compound & symmetry & theory & remark & mean atomic volume [Å^3/atom] \\
\hline
V$_4$C$_3$O & R$\bar{3}$m & MACE-MPA-0 (machine-learned potential) & - & 9.9 \\
Ge$_3$Sn$_4$C$_5$ & P3m1 & DFT-PBEsol & - & 15.9 \\
Mn2Ir4GaAl & P4/mmm & rVV10 & - & 14.2 \\
UWB$_4$ & Cmmm & DFT (r2SCAN) & doubtful & 10.6 \\